Simulation summary

| formula | space group | functional | remark | total energy with respect to the AlB2 structure type [meV per atom] |
|---|---|---|---|---|
| YGe2 | C2/m, no. 12 | DFT-LDA | doubtful: it includes the strain energy of another functional's geometry | -35.09 |